DFT results

r2SCAN run on SrRh2Sn2 (space group P4/nmm), (100) surface, 4.5 Å film finished: average nearest-neighbor distance = 2.700 Å, separation of the film's two opposite outermost atomic planes = 3.279 Å, separation of the closest pair of atoms = 2.607 Å
r2SCAN run on Na2AgSbBr6 (space group R3), neutral Ag monovacancy (V_Ag), supercell of 40 atoms finished: mean outward NN displacement Δr around the defect = 0.017 Å, maximum host-atom displacement = 0.146 Å
r2SCAN+D3(BJ) run on MoWVReS8 (space group Cm) finished: conduction-band effective mass = 0.73 m_e
r2SCAN run on HfZrNb2Si2 (space group I4mm), (100) facet, 7.6-Å-thick slab finished: average nearest-neighbor distance = 2.697 Å, separation of the film's two opposite outermost atomic planes = 6.079 Å, separation of the closest pair of atoms = 2.662 Å